DFT results

amorphous La–Nb–Zr–O (16.9 at.% La, 14.2 at.% Nb, 2.7 at.% Zr and 66.2 at.% O)
functional: r2SCAN
remark: a learned potential made the glass
ε(0): 24.3

amorphous Zr–Ti–O (19.3 at.% Zr, 14 at.% Ti and 66.7 at.% O)
functional: r2SCAN
remark: a learned potential made the glass
ε(0): 31.6

amorphous B46N46H8 at 2.975 g/cm³
functional: r2SCAN
remark: a learned potential made the glass
ε(0): 8.12

amorphous GeTeSe (atomic ratio Ge:Te:Se = 46:5:49)
functional: r2SCAN with HSE06's shift
remark: a learned potential made the glass
refractive index at 1550 nm: 3.312

amorphous Zr–Ti–Ba–O (16.9 at.% Zr, 15.3 at.% Ti, 1.7 at.% Ba and 66.1 at.% O)
functional: r2SCAN+rVV10
remark: a learned potential made the glass
dens.: 4.797 g/cm³
modulus of elasticity in tension: 110 GPa
average coordination number of the cations: 6.30
mean nearest-neighbour bond distance: 2.114 Å
formation energy per atom (E<sub>form</sub>): -3.49 eV/atom

amorphous Hf48Ti22La20Ba10 oxide
functional: r2SCAN+rVV10
remark: a learned potential made the glass
dens.: 7.024 g/cm³
modulus of elasticity in tension: 100 GPa
average coordination number of the cations: 6.35
mean nearest-neighbour bond distance: 2.241 Å
formation energy per atom (E<sub>form</sub>): -3.64 eV/atom

amorphous Al56La20Ta18Si6 oxide
functional: HSE06
remark: a learned potential made the glass
calculated gap with tail states: 5.36 eV

amorphous Si58Na22Al20 oxide
functional: r2SCAN with HSE06's shift
remark: a learned potential made the glass
calculated Tauc gap: 6.36 eV
refractive index at 633 nm: 1.497

amorphous GeAsTeS (atomic ratio Ge:As:Te:S = 7:7:63:23)
functional: r2SCAN with HSE06's shift
remark: a learned potential made the glass
refractive index at 1550 nm: 4.176

amorphous In47Zn24Si23Ga6 oxide
functional: r2SCAN with HSE06's shift
remark: a learned potential made the glass
refractive index at 633 nm: 1.907

amorphous GePTeS (atomic ratio Ge:P:Te:S = 13:10:37:40)
functional: r2SCAN with HSE06's shift
remark: a learned potential made the glass
refractive index at 1550 nm: 3.023

amorphous Zn–Mg–W–Ge–O (20.2 at.% Zn, 8.9 at.% Mg, 8.1 at.% W, 3.2 at.% Ge and 59.7 at.% O)
functional: r2SCAN+rVV10
remark: a learned potential made the glass
dens.: 5.394 g/cm³
modulus of elasticity in tension: 71.9 GPa
average coordination number of the cations: 4.55
mean nearest-neighbour bond distance: 1.945 Å
formation energy per atom (E<sub>form</sub>): -2.07 eV/atom

amorphous Ge–Si–O (16.7 at.% Ge, 16.7 at.% Si and 66.7 at.% O)
functional: r2SCAN with HSE06's shift
remark: a learned potential made the glass
calculated Tauc gap: 5.57 eV
refractive index at 633 nm: 1.536

amorphous Si oxynitride with 81% N
functional: r2SCAN
remark: a learned potential made the glass
ε(0): 7.90

amorphous Al–Si–Y–O–N (15.4 at.% Al, 15 at.% Si, 10.1 at.% Y, 42.3 at.% O and 17.3 at.% N)
functional: HSE06
remark: a learned potential made the glass
calculated gap with tail states: 4.22 eV

amorphous Si71Al29 oxynitride with 50% N
functional: r2SCAN with HSE06's shift
remark: a learned potential made the glass
calculated Tauc gap: 5.25 eV
refractive index at 633 nm: 1.808